formula & symmetry & case & method & result & observed \\
\hline
PaNbO5 & Pnma & - & r2SCAN & IR intensity of the strongest mode 3552 km/mol per formula unit; ΣI_IR/V (all modes) 160.08 km/mol per Å³; IR intensity ratio I_max/ΣI 22 %; highest Γ-point phonon frequency without LO–TO splitting 895 1/cm & - \\
ordered Mg0.75Cd0.25Po & Pmn21, #31 & - & r2SCAN+rVV10 & magnetization M 0.0 μ_B/atom & - \\
NaZn9Ga2 & I41/amd & (310) surface & r2SCAN & surface formation energy 0.7 J/m2 & - \\
FeO6Rh3 & R3, #146 & gap: G0W0, wavelength: 365, period: 100, width: 30, height: 150 & Meep, on r2SCAN+U with the gap of VASP's G0W0@r2SCAN & wire-grid PER at 365 nm 25.6 dB; wire-grid transmission for the passed polarisation at 365 nm 66 % & - \\
FMg3N3Nb & Pmmm, #47 & - & r2SCAN & magnetization M 0.0 μ_B/atom & - \\
IrNaO2 & R-3m, #166 & temperature: 300 & HSE06 & lattice thermal cond. κ_latt ∥ c (T = 300 K, HSE06, Boltzmann eq.) 5.85 W/(m·K) & - \\
CdZnInSbTe2 & Cm & bands: hse06, direction: fastest, kelvin: 300, field: 100, length: 50 & ensemble Monte Carlo (on r2SCAN's valleys corrected by HSE06) & maximum of the electron velocity–field curve 1.58 10⁷ cm/s; field E at which electron v_d reaches 90% of v_max 4.9 kV/cm; field E_peak of maximum electron drift velocity 6.6 kV/cm; relative decrease in electron velocity between the peak-velocity field and twice that field 33 %; drift velocity of electrons in an electric field of 100 kV/cm 0.46 10⁷ cm/s; average energy per electron in an electric field of 100 kV/cm 0.958 eV & - \\
GeB2O5 & C2 & - & r2SCAN & magnetization M 0.0 μ_B/atom & - \\
Nb3TeI3Cl4 & P3m1 & - & r2SCAN & r2SCAN electronic dielectric constant 7.09 & - \\
CuAu2VTe4 & P-42m & - & r2SCAN & shear modulus μ 16 GPa; tensile modulus 42 GPa & - \\
Mn5SiB2 & I4/mcm & (102) surface & r2SCAN & surface formation energy 2.3 J/m2 & - \\
Mo3N2 & Fddd, #70 & - & r2SCAN, with independent particles & film extinction coefficient at 365 nm 3.52; film n at 365 nm 3.87 & - \\
Se2Sn3Te & P3m1, #156 & - & r2SCAN+rVV10 & crystallographic density D_x 6.23 g/cm3; formation energy with respect to competing phases 33 meV/atom; cohesive energy of the solid 3.43 eV atom⁻¹ & - \\
CdCu2Se2SiTe2 & Fmm2, #42 & - & phonons at Γ and the response to a field (r2SCAN+rVV10) & total (electronic + ionic) dielectric constant passed to AMSET 12.2; effective phonon energy for polar optical scattering 20 meV & - \\
Ba2LaAu2Zn & P4/mmm & spin-orbit: if heavy & Eliashberg theory (on r2SCAN's linear response, with PBEsol's spin-orbit correction) & superconducting critical temperature T_c (isotropic Migdal–Eliashberg, r2SCAN, with any spin–orbit coupling correction) 1.6 K; r2SCAN superconducting critical temperature from the anisotropic Eliashberg equations with any spin–orbit coupling (SOC) correction applied 1.7 K; electron-phonon coupling strength from r²SCAN with any correction for spin-orbit interaction 0.65; Allen-Dynes logarithmic average frequency ω_ln (r2SCAN, any SOC correction included) 7.1 meV; r2SCAN electronic specific heat coefficient γ, including any spin-orbit correction 19.80 mJ/(mol K²); London magnetic penetration depth of the defect-free crystal (r2SCAN plus any SOC correction) 61 nm & - \\
dilithium cyanamide & R-3, #148 & - & r2SCAN & magnetization M 0.0 μ_B/atom & - \\
yttrium oxytelluride & P-3m1, #164 & - & HSE06 & calculated energy band gap 1.5 eV & - \\
AsPdSe & Pbcn, #60 & - & Meep, on r2SCAN+rVV10 with the gap of HSE06 & wire-grid PER at 365 nm 39.0 dB; wire-grid transmission for the passed polarisation at 365 nm 62 % & - \\
N4Nb2ScZr & R-3m, #166 & - & r2SCAN & magnetization M 0.0 μ_B/atom & - \\
H2O2ScY & I-42d, #122 & temperature: 300 & r2SCAN & largest eigenvalue of κ_lat (r2SCAN, phonon BTE, T = 300 K) 12.38 W/(m·K); average LTC at 300 K excluding isotope scattering, from r2SCAN Boltzmann transport calculations 11.67 W/(m·K); τ_4ph⁻¹/τ_tot⁻¹ for heat-carrying modes (r2SCAN-BTE, T = 300 K) 3.9 %; thermal-conductivity-weighted median phonon mean free path at 300 K from r2SCAN BTE calculations 60.8 nm; κ_ph,a (300 K, r2SCAN BTE) 11.31 W/(m·K); lattice thermal conductivity along the b axis at 300 K (BTE, r2SCAN) 11.31 W/(m·K) & - \\
sodium zinc antimonide & Pbca, #61 & - & r2SCAN & formation enthalpy -0.4 eV atom⁻¹ & - \\
ordered ReSe0.5S1.5 & P-1, #2 & - & HSE06 & calculated min. direct gap 1.70 eV & - \\
double perovskite BiCs2F6Na & - & element: F & r2SCAN, harmonic & softest optical mode frequency at the Γ point (r2SCAN, negative for an unstable mode) 64 1/cm; r2SCAN wavenumber of the highest optical mode at Γ excluding the non-analytical term 452 1/cm; DFT (r2SCAN) frequency of the lowest-lying period-doubling lattice mode (imaginary taken as negative) 42 1/cm; max. imag. phonon freq. (r2SCAN, listed as negative, 0 if none) 0 1/cm; r²SCAN maximum phonon frequency ω_max 452 1/cm; average phonon frequency ⟨ω⟩ calculated with r2SCAN 157 1/cm & - \\
hafnium dioxide & I41/amd, #141 & temperature: 300 & Boltzmann equation in PET-MAD, on a structure that the potential relaxed and DFT didn't & relative weight of the Wigner coherence term in κ_lat at 300 K (BTE with an ML interatomic potential) 2.37 %; four-phonon scattering fraction for heat-carrying phonons at 300 K (BTE, MLIP) 9.1 %; Λ_50 at 300 K (phonon BTE, MLIP) 28.4 nm; MLIP lattice thermal conductivity in the a direction at 300 K from the phonon BTE 16.06 W/(m·K); bb component of the lattice thermal conductivity tensor at 300 K (BTE with MLIP force constants) 16.06 W/(m·K); lattice thermal conductivity κ_L in the c direction at 300 K from the phonon BTE with a machine learning interatomic potential 7.58 W/(m·K) & HfO2 (monoclinic, P21/c): thermal conductivity 1.14 W/(m K); HfO2 (phase not stated): thermal conductivity 1.1 W/(m K) (298 K) \\